Simulation summary

monoclinic Sr4NdMn5O15 (C2/m) | r2SCAN (remark: 4f moments left out) | net moment: 0.00 μB/atom